Calculated properties

| crystal | functional | density [g/cc] | average nearest-neighbour interatomic distance [angstrom] | length of lattice vector a [angstrom] | lattice constant c [angstrom] | mean Mo-site bond distance (CN = 10) [angstrom] | experimental value |
|---|---|---|---|---|---|---|---|
| hexagonal molybdenum disilicide | GGA-PBEsol | 6.345 | 2.554 | 4.580 | 6.574 | 2.612 | density 6.29 g/cm³ (C40, hexagonal, X-ray), a = 4.642, c = 6.529 Å (hexagonal C40, metastable phase) |